Computed values

| Crystal | System | Theory | Outward normal displacement of P at t = 9.49 fs [Å] | Outward normal displacement of P at t = 18.42 fs [Å] | Outward normal displacement of P at t = 28.58 fs [Å] | Outward normal displacement of P at t = 42.19 fs [Å] | Outward normal displacement of P at t = 57.36 fs [Å] | Outward normal displacement of P at t = 79.19 fs [Å] |
|---|---|---|---|---|---|---|---|---|
| (110) face of InP with no adsorbed species | recoil ejection of P from the surface, kick 25° from the outward normal at a random open azimuth to the P atom with 3 P-In bonds to the surface, 0.01 Å below the highest atom, 1.47 nm² cell at 0 K, single trajectory after a 7.278 eV recoil | r2SCAN molecular dynamics | 0.57 | 1.05 | 1.53 | 2.05 | 2.52 | 3.03 |